Computed values

LaNiRhSbAs in P4/nmm
functional: HSE06
theoretical E<sub>gap</sub>: 0.00 eV

monoclinic Sc<sub>6</sub>AuP<sub>2</sub>Se<sub>3</sub> in C2/m
functional: r2SCAN
number of 4p electrons per selenium atom in filled states: 4.8
DOS-weighted average of E − E<sub>F</sub> over occupied Se 4p states: -4.65 eV